{"compound": "film of Ca(111) on TiSi2(111) (C49 type)", "method": "r2SCAN+rVV10", "remark": "this method failed its lab check", "interfacial cleavage energy [J/m^2]": 2.24, "effective work of adhesion min(W_sep, 2γ_metal) [J/m^2]": 1.12, "wetting angle [°]": 0}
{"compound": "hexagonal BaAgSb(10-10) on tetragonal ZnF2(100)", "method": "r2SCAN+rVV10", "work of separation (WoS) [J/m^2]": 1.36, "smallest cross-interface atomic separation [Å]": 2.59, "interfacial dipole [eV]": -1.02}
{"compound": "Pnma BaCO3(001) on P63/m Ba4Ta2O9(0001)", "method": "r2SCAN+rVV10 with HSE06 band edges", "valence band step from Ba4Ta2O9 to BaCO3 [eV]": -0.93, "conduction band step from Ba4Ta2O9 to BaCO3 [eV]": -0.26}
{"compound": "cubic Si(110) deposited on cubic SiGe(110), coincidence cell 2", "experimental value": "the interface of Si with Si0.5Ge0.5: valence band offset 360 meV (Si0.5Ge0.5's edge is the higher, film, strained, on unstrained Si (y = 0), error 60 meV, in situ x-ray photoemission), conduction band offset 185 meV (Si0.5Ge0.5's edge is the higher, film, 298 K, strain-symmetrized superlattice, I-V transport)", "method": "r2SCAN+rVV10 with HSE06 band edges", "remark": "this method missed its lab check", "valence band step from SiGe to Si [eV]": -0.44, "conduction band step from SiGe to Si [eV]": -0.33}
{"compound": "WC deposited on N-terminated diamond(111)", "method": "DFT-r2SCAN", "energy per unit interface area [J/m^2]": 4.41}
{"compound": "film of Pt(001) on ZrO2-terminated cubic perovskite-type BaZrO3(001)", "method": "r2SCAN+rVV10", "interfacial distance [Å]": 2.24}
{"compound": "NaCl-type ThP(100) on rhombohedral CuFeO2(01-12)", "method": "r2SCAN+rVV10 with HSE06 band edges", "remark": "this method failed a lab check: a barrier's change between two metals on one substrate", "E_c − E_F at the interface [eV]": 0.64, "E_F − E_v at the interface [eV]": 1.07}
{"compound": "film of Ag(111) on C-terminated ζ-Fe2N-type W2C(110)", "method": "r2SCAN+rVV10", "interfacial cleavage energy [J/m^2]": 2.03, "effective work of adhesion min(W_sep, 2γ_metal) [J/m^2]": 2.03, "wetting angle [°]": 50, "interfacial distance [Å]": 2.11}
{"compound": "S replacing Si at the interface between C49-TiSi2(131) and Si(111)", "system": "1.3×10¹⁴/cm²", "method": "DFT-r2SCAN", "remark": "a lone dopant may differ; an idealized interface; this method failed its lab check", "interfacial segregation energy (Si bulk reference) [eV]": -2.09, "dopant energy at the interface minus that in bulk C49-TiSi2 [eV]": -1.81, "n-SBH shift relative to the undoped interface [eV]": 0.03}
{"compound": "Sc in place of Al or Ga at the interface of Al0.25Ga0.75N on GaN(0001)", "system": "2.85×10¹⁴ per cm²", "method": "DFT-r2SCAN", "ΔE (substituting for Al in bulk Al0.25Ga0.75N, relative to the main interface site) [eV]": 0.09}
{"compound": "cubic PtP2(100) on orthorhombic LaYO3(100)", "method": "r2SCAN+rVV10", "work of separation (WoS) [J/m^2]": 1.50, "smallest cross-interface atomic separation [Å]": 1.63, "interfacial dipole [eV]": 2.10}
{"compound": "film of Tl(0001) on rock salt-type KBr(110)", "method": "r2SCAN+rVV10", "remark": "this method failed a lab check: a work of adhesion's change between two substrates", "interfacial cleavage energy [J/m^2]": 0.27, "effective work of adhesion min(W_sep, 2γ_metal) [J/m^2]": 0.27, "wetting angle [°]": 115}